Simulation summary

compound  symmetry  system  method  remark  specific surface energy (chemical potentials midway between the pure elements' limits) [J/m^2]
TiN  Fm-3m  (243) surface, unreconstructed, vicinal to Ti-ended (111), second lowest-energy edge termination in PBEsol at midway chemical potentials, whose least coordinated atom is Ti with 2 neighbours, stoichiometric  PBEsol  not checked against measurements  3.97